Simulation summary

non-crystalline Zn₁₃.₄Sn₁₀.₅In₈.₅Ga₈.₁O₅₉.₄ by DFT-r2SCAN (remark: a learned potential made the glass) -> dielectric constant κ (static) 13.5
amorphous Ta68Hf32 oxide by DFT-r2SCAN (remark: a learned potential made the glass) -> dielectric constant κ (static) 15.8
non-crystalline Hf₂₆.₄Al₈.₃O₆₅.₃ by DFT-r2SCAN (remark: a learned potential made the glass) -> dielectric constant κ (static) 15.8
amorphous Si62Al22Ca16 oxide by DFT-r2SCAN (remark: a learned potential made the glass) -> dielectric constant κ (static) 6.21
non-crystalline Zr₂₂.₉Nb₈.₉O₆₈.₂ by DFT-r2SCAN (remark: a learned potential made the glass) -> dielectric constant κ (static) 24.6
non-crystalline germanium-selenium-sulfur (47 at.% Ge, 21 at.% Se and 32 at.% S) by DFT-r2SCAN (remark: a learned potential made the glass) -> dielectric constant κ (static) 17.0
non-crystalline Ti₁₅.₅W₆.₇Si₄.₆Nb₃.₇O₆₉.₅ by DFT-r2SCAN (remark: a learned potential made the glass) -> dielectric constant κ (static) 18.7
non-crystalline Si₃₀.₉Ca₇.₃Mg₄.₇O₂₃.₄N₃₃.₇ by DFT-r2SCAN (remark: a learned potential made the glass) -> dielectric constant κ (static) 9.10
non-crystalline Si₁₁.₁Sr₁₀.₃B₉.₂Ti₇.₇O₆₁.₇ by DFT-r2SCAN (remark: a learned potential made the glass) -> dielectric constant κ (static) 9.09
non-crystalline Zr₂₀.₉Si₁₅.₈O₄₃N₂₀.₃ by DFT-r2SCAN (remark: a learned potential made the glass) -> dielectric constant κ (static) 17.2
non-crystalline Hf₁₉.₃Si₁₁.₅Al₃O₆₆.₂ by DFT-r2SCAN (remark: a learned potential made the glass) -> dielectric constant κ (static) 11.2
non-crystalline Ca₁₆Si₁₆Al₈O₆₀ by DFT-r2SCAN (remark: a learned potential made the glass) -> dielectric constant κ (static) 8.51
non-crystalline IZO (In:Zn = 79:21) by DFT-r2SCAN (remark: a learned potential made the glass) -> dielectric constant κ (static) 14.9
non-crystalline Hf₂₅.₇Zn₁₁.₅O₆₂.₈ by DFT-r2SCAN (remark: a learned potential made the glass) -> dielectric constant κ (static) 18.2
non-crystalline Ge₃Se₄S₃ by DFT-r2SCAN (remark: a learned potential made the glass) -> dielectric constant κ (static) 6.59
non-crystalline Si₂₅.₇Al₁₅.₈O₂₅.₁N₃₃.₃ by DFT-r2SCAN (remark: a learned potential made the glass) -> dielectric constant κ (static) 8.40